First-principles data

We ran DFT (r2SCAN) on AcCuTeO$_{6}$(11$\bar{2}$0) (P312, #149) (5.2 Å film) and found that its E$_{vac}$ − E$_{VBM}$ is 6.8 eV.

We ran MACE-MPA-0 (machine-learned potential) on HfNi$_{4}$P$_{2}$(001) (P4$_{2}$/mnm, #136) (3.5 Å film) and found that its surface energy per unit area is 1.8 J/m^2.

When Fe$_{5}$Al$_{4}$Si (P4/mmm, #123) is calculated with MACE-MPA-0 (machine-learned potential), the volume is 11 Å³ per atom.

When CaPtSiGe$_{2}$(100) (I4mm, #107) (13.1 Å film) is calculated with DFT (LDA), the DOS near E$_{F}$ (about ±0.2 eV) is 0.352 states/eV per atom.

When ZrTaV2Ge2 (P4mm) is calculated with rev-vdW-DF2, the DOS near E$_{F}$ (about ±0.4 eV) is 0.497 states/eV per atom.

We ran PET-OMat-S (machine-learned potential) on SrAu$_{2}$SiSe$_{4}$ (I222, #23) and found that its volume is 28 Å³ per atom.

We ran DFT-PBEsol on BaAgZn$_{2}$(11$\bar{2}$0) (R3m, #160) (11.2 Å film) and found that its workfunction is 3.2 eV.

When Cu$_{2}$TiTe$_{3}$ (P2$_{1}$/m, #11) is calculated with TASK (remark: doubtful: the gap is so narrow that the bands may be crossed or inverted), the calculated min. direct gap is 0.110 eV.

When $\mathrm{Ir_{Si}}$ in cubic perovskite strontium metasilicate (1 in 8) is calculated with mBEEF (remark: doubtful: differences from other cells or methods may come from unequal k-meshes, smearings or other settings), the maximum spin magnetic moment on a single atom is 0.515 μ_B.

When $\mathrm{Al_{Pt}}$ in fluorite-type PtIn$_{2}$ (1 in 8) is calculated with HSEsol, the DOS near E$_{F}$ (about ±0.4 eV) is 0.320 states/eV per atom.

We ran DFT (LDA) on the (100) surface of SrRh2Al2 (P4/nmm) (4.3 Å film) and found that its workfunction is 2.3 eV.

We ran HISS on the (010) surface of B5PAs2Sb2 (Imm2) (6.9 Å film) and found that its calculated bandgap is 1.2 eV.

When CaIrAl$_{3}$Ga$_{3}$ (P4mm, #99) is calculated with DFT (r2SCAN) (remark: doubtful), the mixing enthalpy with respect to P4/mmm CaIrGa$_{6}$ and P4/mmm CaIrAl$_{6}$ is -30.24 meV/atom.

When Mg$_{2}$ScSn$_{3}$(010) (Cmmm, #65) (14.3 Å film) is calculated with DFT-PBEsol, the workfunction is 3.8 eV.

When NaIn$_{2}$I$_{3}$(001) (Immm, #71) (7.2 Å film) is calculated with GW (G0W0@PBEsol), the calculated bandgap is 3.3 eV.

We ran SevenNet-l3i5 (machine-learned potential) on dithallium carbonate(001) (C2/m, #12) (19.2 Å film) and found that its surface energy per unit area is 0.1 J/m^2.

We ran DFT-PBEsol on Ta$_{4}$W$_{3}$(010) (Cm, #8) (8.0 Å film) and found that its surface energy per unit area is 3.6 J/m^2.

When a neutral Y-on-In antisite in Y3NiIn3Si2 (P31m) (27-atom cell) is calculated with DFT (LDA), the DOS near E$_{F}$ (about ±0.4 eV) is 0.513 states/eV per atom.

We ran r²SCAN+D3(BJ) on a neutral In vacancy (site 2 of 3) in ScIn3GaN5 (R3m) (30-atom cell) and found that its total magnetic moment per cell is 3 μ_B and its maximum spin magnetic moment on a single atom is 0.760 μ_B.

When neutral $\mathrm{V_{Sn}}$ in Sc$_{5}$Ga$_{2}$Sn (Fmmm, #69) (32-atom cell) is calculated with DFT-PBEsol, the DOS near E$_{F}$ (about ±0.4 eV) is 1.183 states/eV per atom.

As measured, undoped HgO (Pnma) has a band gap of 2.19 eV (photoconductivity). When $\mathrm{Zn_{Hg}}$ in mercury monoxide (C2/c, #15) (1 in 18) is calculated with r²SCANh, the calculated largest E$_{g}$ near the Fermi energy is 2.253 eV and the calculated energy gap between occupied and unoccupied states is 2.253 eV.

We ran DFT-PBEsol on the (010) surface of Ba2CN2Br2 (C2/m) (4.6 Å film) and found that its surface energy per unit area is 0.3 J/m^2.

We ran r²SCAN+rVV10+SOC on Mg substituting for Se (site 2 of 2) in GaSe (P-6m2) (1 in 16) (remark: doubtful: it includes the strain energy of another functional's geometry) and found that its energy of substitution is 2.9 eV.

We ran DFT (r2SCAN) on Ga$_{2}$Ge$_{2}$O$_{7}$ (C2/m, #12) and found that its ΔE$_{f}$ is -1.9 eV per atom.

As measured, HfTiO4 (Pbcn) has a density of 7.21 g/cm³. When HfTiO4 (P4/nbm) is calculated with DFT (r2SCAN), the lattice constant a is 5.045 angstrom, the unit-cell parameter c is 4.866 angstrom, the mass density is 7.785 g cm⁻³, the mean distance to the closest neighbouring atom is 1.920 angstrom and the mean interatomic distance between hafnium and its 8 nearest neighbouring atoms is 2.178 angstrom.

When Cd$_{5}$ZnS$_{4}$TeSe (Pm, #6) is calculated with DFT (r2SCAN), the m$_{e}$* is 0.13 mₑ.

When trigonal BaRuV2O8 (10-10) (P-3m1) (d_slab = 14.3 Å) is calculated with hybrid DFT (HSE06), the magnetization M is 0.2 μB/atom.

When Fe$_{2}$Co$_{2}$Ni(11$\bar{2}$0) (R3m, #160) (4.9 Å film) is calculated with hybrid DFT (HSE06), the workfunction is 4.0 eV.

When AgCdHgBSe4 (I-4, no. 82) is calculated with DFT-PBEsol, the Debye temperature from elastic wave velocities is 200.1 K.

When neutral $\mathrm{V_{H}}$ (site 1 of 2) in KCuH$_{2}$ (C2/m, #12) (32-atom cell) is calculated with rMS-RPBEl, the total magnetic moment per cell is 1 μ_B and the maximum spin magnetic moment on a single atom is 0.066 μ_B.

When SrPb$_{2}$Te$_{3}$(10$\bar{1}$0) (P$\bar{3}$m1, #164) (11.9 Å film) is calculated with DFT (LDA), the E$_{vac}$ − E$_{VBM}$ is 4.9 eV.

We ran DFT (r2SCAN) on Fe substituting for Si in Cr3Si (Pm-3n) (12.5% Fe) and found that its DOS near E$_{F}$ (about ±0.4 eV) is 0.672 states/eV per atom, its near-E$_{F}$ spin polarization is -2.71 %, its total magnetic moment per cell is 3.093 μ_B and its maximum spin magnetic moment on a single atom is 2.528 μ_B.